DFT results

| Formula | Space group | Case | Method | Remark | Substitution energy [eV] |
|---|---|---|---|---|---|
| TiRhAs | P31m | W_Ti center, 1 in every 9 substituted | HSE | - | 2.5 |
| Ti3AuC | Pm-3m | O_C center, 1 in every 8 substituted | MS-B86bl | doubtful: it includes the strain energy of another functional's geometry | -3.2 |